[r2SCAN] periclase (magnesium oxide), Y_{Mg}, in the q = +1 charge state: Y–O distance to the 6 nearest O neighbors = 2.19 Å, harmonic yttrium–oxygen stretch constant for the 6 closest oxygen atoms = 6.8 eV/Å²
[r2SCAN] monoclinic hafnium oxide, Y_{Hf}, in the q = -1 charge state: d(Y–O) for the 5th nearest O atom = 2.30 Å, Y–O stretching force constant for the 5th nearest O atom = 3.1 eV/Å², d(Y–O) for the 6th nearest O atom = 2.32 Å, Y–O stretching force constant for the 6th nearest O atom = 2.1 eV/Å², d(Y–O) for the 7th nearest O atom = 2.34 Å, Y–O stretching force constant for the 7th nearest O atom = 2.2 eV/Å²
[PBEsol] B4 zinc oxide, Y_{Zn}, in the q = +1 charge state: Y–O distance to the 3 nearest O neighbors = 2.12 Å, harmonic yttrium–oxygen stretch constant for the 3 closest oxygen atoms = 10.5 eV/Å², d(Y–O) for the 4th nearest O atom = 2.14 Å, Y–O stretching force constant for the 4th nearest O atom = 9.0 eV/Å²
[PBEsol] corundum (alumina), Y_{Al}, charge state q = 0: Y–O distance to the 3 nearest O neighbors = 2.05 Å, harmonic yttrium–oxygen stretch constant for the 3 closest oxygen atoms = 14.7 eV/Å², distance from Y to each of its 4th through 6th closest O neighbors = 2.29 Å, bond-stretching force constant k between Y and its 4th through 6th closest O atoms = 3.4 eV/Å²